Calculated properties

According to DFT (r2SCAN), AgF6V (P21/m, monoclinic) (spin polarisation off) has a ΔEf of -2.55 eV per atom.

According to DFT (r2SCAN), CoPdSn2Te2 (P21/c, monoclinic) has a ΔEf of -0.25 eV per atom.